DFT results

Crystal	System	Functional	Remark	Result
(Bi, Sc) co-substituted perovskite CaTiO3 (2 Bi on Ca sites and 2 Sc on Ti sites per 8 formula units)	one quasi-random cell, stress-free, space group P1, pseudocubic axes a ≤ b ≤ c, single domain at 0 K and fixed strain	GGA-PBEsol	the same calculation in r2SCAN+rVV10 missed its lab check; the perovskite cell's tilts and polarity may come from its cation order; seems to include a switch that may be irreversible; the cell is polar, so this may be a frozen ferroelectric's response; r2SCAN+rVV10 overestimates undoped CaTiO3's permittivity	effective k value along b over ±1 MV/cm 150; induced polarization along b at 1 MV/cm (stiffer sense) 6.80 μC/cm2; energy storage density at 1 MV/cm along b, in the stiffer direction 3.24 J/cm³; b-axis polarisation at 1 MV/cm relative to zero field (softer sense) 19.63 μC/cm2; stored energy density at 1 MV/cm along the b axis for the softer field polarity 8.94 J/cm³
perovskite BaTiO3 with 4 La for Ba and 4 Al for Ti in 8 formula units	one quasi-random cell, stress-free, space group Cc, pseudocubic axes a ≤ b ≤ c, single domain at 0 K and fixed strain	GGA-PBEsol	the same calculation in r2SCAN+rVV10 missed its lab check	effective dielectric constant along the c axis over a ±1 MV/cm field range 105; ΔP_c at 1 MV/cm (E ∥ c, stiffer sense) 8.75 μC/cm2; stored energy density U for a 1 MV/cm field in the less polarizable sense of the c axis 4.14 J/cm³; field-induced polarization at 1 MV/cm along c (softer field polarity) 9.68 μC/cm2; volumetric energy density stored on charging to 1 MV/cm along c with the softer bias polarity 4.26 J/cm³
(Ca, Hf) co-substituted perovskite BaTiO3 (1 Ca on Ba sites and 1 Hf on Ti sites per 8 formula units)	one quasi-random cell, stress-free, space group R3m, pseudocubic axes a ≤ b ≤ c, single domain at 0 K and fixed strain	r2SCAN+rVV10 with PBEsol's Born charges and ε∞	this method missed its lab check; the cell is polar, so this may be a frozen ferroelectric's response	effective dielectric constant along the c axis over a ±1 MV/cm field range 52.9; ΔP_c at 1 MV/cm (E ∥ c, stiffer sense) 3.98 μC/cm2; stored energy density U for a 1 MV/cm field in the less polarizable sense of the c axis 1.94 J/cm³; field-induced polarization at 1 MV/cm along c (softer field polarity) 5.21 μC/cm2; volumetric energy density stored on charging to 1 MV/cm along c with the softer bias polarity 2.80 J/cm³
anatase TiO2 supercell of 12 formula units with 4 Zn and 8 Sb substituting for Ti	lowest arrangement found, stress-free, space group Cm, the ideal anatase cell's axes a ≤ b, single domain at 0 K and fixed strain	r2SCAN+rVV10 with PBEsol's Born charges and ε∞	this method missed its lab check	effective k value along b over ±1 MV/cm 11.2; induced dielectric polarization P_ind (E ∥ b, 1 MV/cm) 0.90 μC/cm2; stored energy density at 1 MV/cm along the b axis 0.45 J/cm³
perovskite-phase SrZrO3 with 1 aluminum and 1 tantalum co-substituted for zirconium in every 8 formula units	lowest arrangement found, stress-free, space group P-1, pseudocubic axes a ≤ b ≤ c, single domain at 0 K and fixed strain	GGA-PBEsol	not checked against measurements	effective dielectric constant along the c axis over a ±1 MV/cm field range 54.0; induced dipole moment per unit volume along c in a 1 MV/cm field 4.70 μC/cm2; volumetric capacitive energy density at 1 MV cm⁻¹ along c 2.36 J/cm³
superlattice of alternating (111) layers of rock-salt MgO and CaO	2 and 2 cation planes in turn, stress-free, space group R-3m, pseudocubic axes a ≤ b ≤ c, single domain at 0 K and fixed strain	r2SCAN+rVV10 with PBEsol's Born charges and ε∞	not checked against measurements; r2SCAN+rVV10 misses the rise in permittivity seen in real (Be,Mg)O films	out-of-plane dielectric constant between fields of ±1 MV/cm 12.7; induced dipole moment per unit volume perpendicular to the layers at 1 MV/cm 1.03 μC/cm2; stored energy density at an out-of-plane field of 1 MV/cm 0.51 J/cm³
Ruddlesden-Popper-type Ba5Sn4O13	stress-free, space group I4/mmm, the ideal Ruddlesden-Popper cell's axes a ≤ b, single domain at 0 K and fixed strain	LDA	not checked against measurements	effective k value along b over ±1 MV/cm 20.6; induced dielectric polarization P_ind (E ∥ b, 1 MV/cm) 1.74 μC/cm2; stored energy density at 1 MV/cm along the b axis 0.87 J/cm³
periodic anatase TiO2/GeO2 (001) heterostructure	5 and 1 cation planes in turn, stress-free, space group I-4m2, the ideal anatase cell's axes a ≤ b, single domain at 0 K and fixed strain	LDA	the same calculation in r2SCAN+rVV10 missed its lab check	out-of-plane dielectric constant between fields of ±1 MV/cm 19.8; induced dipole moment per unit volume perpendicular to the layers at 1 MV/cm 1.66 μC/cm2; stored energy density at an out-of-plane field of 1 MV/cm 0.83 J/cm³
RP-phase Sr5Ti4O13 with 1 Pb_Sr per 2 f.u.	stress-free, space group P1, the ideal Ruddlesden-Popper cell's axes a ≤ b, single domain at 0 K and fixed strain	r2SCAN+rVV10 with PBEsol's Born charges and ε∞	this method missed its lab check; the cell is polar, so this may be a frozen ferroelectric's response	effective dielectric constant along the a axis over a ±1 MV/cm field range 179; P_ind at 1 MV/cm along the less polarizable of +a and −a 15.61 μC/cm2; energy storage density at 1 MV/cm along the a axis, in the stiffer sense 5.51 J/cm³; a-axis polarisation induced by a field of 1 MV/cm in the more polarisable sense 16.00 μC/cm2; stored energy density at 1 MV/cm along a (softer field polarity) 5.63 J/cm³
perovskite-phase SrHfO3 with Sn occupying 4 of the Hf sites in 8 formula units	one quasi-random cell, stress-free, space group P-1, pseudocubic axes a ≤ b ≤ c, single domain at 0 K and fixed strain	GGA-PBEsol	not checked against measurements	effective dielectric constant along the a axis over a ±1 MV/cm field range 22.5; induced polarization P_ind (1 MV/cm, E ∥ a) 1.90 μC/cm2; W_st (1 MV/cm, E ∥ a) 0.94 J/cm³
rock-salt CaO with 8 Be for Ca in 16 formula units	one quasi-random cell, stress-free, space group P1, pseudocubic axes a ≤ b ≤ c, single domain at 0 K and fixed strain	r2SCAN+rVV10 with PBEsol's Born charges and ε∞	not checked against measurements; the rock-salt cell is probably only metastable; the rock-salt cell is partly reconstructed	effective dielectric constant along the c axis over a ±1 MV/cm field range 11.4; induced dipole moment per unit volume along c in a 1 MV/cm field 0.92 μC/cm2; volumetric capacitive energy density at 1 MV cm⁻¹ along c 0.46 J/cm³
rock-salt-structured MgO with Mg-site Zn substitution (4 in 16 f.u.)	one quasi-random cell, stress-free, space group Fmm2, pseudocubic axes a ≤ b ≤ c, single domain at 0 K and fixed strain	LDA	not checked against measurements; r2SCAN+rVV10 misses the rise in permittivity seen in real (Be,Mg)O films	effective dielectric constant along the c axis over a ±1 MV/cm field range 11.9; induced dipole moment per unit volume along c in a 1 MV/cm field 0.96 μC/cm2; volumetric capacitive energy density at 1 MV cm⁻¹ along c 0.48 J/cm³
RP-phase Sr4Ti3O10 with 1 Pb_Sr per 2 f.u.	stress-free, space group P1, the ideal Ruddlesden-Popper cell's axes a ≤ b, single domain at 0 K and fixed strain	LDA	the same calculation in r2SCAN+rVV10 missed its lab check; the cell is polar, so this may be a frozen ferroelectric's response	effective dielectric constant along the a axis over a ±1 MV/cm field range 149; P_ind at 1 MV/cm along the less polarizable of +a and −a 12.84 μC/cm2; energy storage density at 1 MV/cm along the a axis, in the stiffer sense 5.41 J/cm³; a-axis polarisation induced by a field of 1 MV/cm in the more polarisable sense 13.30 μC/cm2; stored energy density at 1 MV/cm along a (softer field polarity) 5.62 J/cm³
(In, F) co-substituted perovskite CaTiO3 (1 In on Ti sites and 1 F on O sites per 8 formula units)	lowest arrangement found, stress-free, space group P1, pseudocubic axes a ≤ b ≤ c, single domain at 0 K and fixed strain	GGA-PBEsol	the same calculation in r2SCAN+rVV10 missed its lab check; functionals disagree on how polar it is; seems to include a switch that may be irreversible; the cell is polar, so this may be a frozen ferroelectric's response; r2SCAN+rVV10 overestimates undoped CaTiO3's permittivity	effective k value along b over ±1 MV/cm 172; induced polarization along b at 1 MV/cm (stiffer sense) 7.79 μC/cm2; energy storage density at 1 MV/cm along b, in the stiffer direction 3.31 J/cm³; b-axis polarisation at 1 MV/cm relative to zero field (softer sense) 22.48 μC/cm2; stored energy density at 1 MV/cm along the b axis for the softer field polarity 6.95 J/cm³
a (001) superlattice of perovskite CaTiO3 and CaHfO3	1 and 1 cation planes in turn, stress-free, space group P21, pseudocubic axes a ≤ b, single domain at 0 K and fixed strain	LDA	the same calculation in r2SCAN+rVV10 missed its lab check; the cell is polar, so this may be a frozen ferroelectric's response; r2SCAN+rVV10 overestimates undoped CaTiO3's permittivity	out-of-plane dielectric constant between fields of ±1 MV/cm 39.8; induced dipole moment per unit volume perpendicular to the layers at 1 MV/cm 3.44 μC/cm2; stored energy density at an out-of-plane field of 1 MV/cm 1.71 J/cm³
rock-salt-structured MgO with Mg-site Be substitution (8 in 16 f.u.)	lowest arrangement found, stress-free, space group I41/a, pseudocubic axes a ≤ b ≤ c, single domain at 0 K and fixed strain	LDA	not checked against measurements; the rock-salt cell is probably only metastable; the rock-salt cell is far from its ideal form; r2SCAN+rVV10 misses the rise in permittivity seen in real (Be,Mg)O films	effective dielectric constant along the c axis over a ±1 MV/cm field range 8.41; induced dipole moment per unit volume along c in a 1 MV/cm field 0.66 μC/cm2; volumetric capacitive energy density at 1 MV cm⁻¹ along c 0.33 J/cm³